Computed values

Within r²SCAN-D4//ωB97X-D3(BJ), the gas-phase dissociation TeCl(SH) → Te(SH) + Cl (remark: not checked against measurements) is found to have a BDE at 0 K of 2.59 eV. Within r²SCAN, the MoSi2/TaN/MoSi2 heterostructure with C11b (110) leads and a rocksalt (111) spacer that is Ta-terminated and 7 atomic planes thick (listed from the bottom up, matched at 3:7:3 surface cells, strained by up to 3.3%, each crystal's close-packed rows turned from the last one's by 19° then 19°) (remark: an idealized interface; a lower structure may exist) is found to have a net Bader charge on the lower MoSi2 per unit interface area of -3.6 e/nm², a σ_Bader(TaN) of 7.3 e/nm² and a net charge per unit area of the upper MoSi2 from Bader analysis of -3.7 e/nm².